Calculated properties

formula & symmetry & functional & result & measured \\
\hline
Sr₂RhH₅ & I4mm, no. 107 & r2SCAN+rVV10 & density 4.34 g/cm³; energy above competing phases -9 meV/atom; cohesive energy 3.35 eV/atom & Sr2RhH5 (fluorite-type metal lattice, Fm-3m): density = 4.2 g/cm³ \\
MoReCl₇ & Cmc2₁, no. 36 & r2SCAN+U+rVV10 & volume 27.6 Å³/atom & - \\
Ca₂MnOsO₆ & P2₁/c, no. 14 & r2SCAN meta-GGA & net magnetic moment 0.00 μB/atom & - \\
SbO2F & P21/c & HSE06 hybrid DFT & calculated band gap 3.30 eV & - \\
KBrF₂ & P4/mmm, no. 123 & HSE06 hybrid DFT & calculated band gap 3.07 eV & - \\
Rb₃Mg₂HgBi₃ & Pmmn, no. 59 & HSE06 hybrid DFT & calculated band gap 0.35 eV & - \\
MnPdF₆ & R-3, no. 148 & r2SCAN meta-GGA & density 4.70 g/cm³; energy above competing phases -55 meV/atom; cohesive energy 3.79 eV/atom & - \\
Na₂TlBi & Fm-3m, no. 225 & GGA-PBE & net magnetic moment 0.00 μB/atom & - \\
BiSnO₂Br & P4/mmm, no. 123 & r2SCAN+rVV10 & density 7.48 g/cm³; energy above competing phases 98 meV/atom; cohesive energy 3.93 eV/atom & - \\
Heusler MgPd₂In & - & r2SCAN meta-GGA & net magnetic moment 0.00 μB/atom & - \\
Ba₅AgSb₃ & P6₃/mcm, no. 193 & r2SCAN meta-GGA & calculated band gap 0.41 eV & - \\
Yb₂ZrS₄ & Cmmm, no. 65 & r2SCAN meta-GGA & Debye mean of the sound speeds 2.93 km/s; highest sound speed in any direction 4.82 km/s; lowest sound speed in any direction 2.32 km/s; acoustic impedance of a polycrystal 24.8 MRayl; least lattice thermal conductivity at 300 K by Cahill's model 0.62 W/(m K) & - \\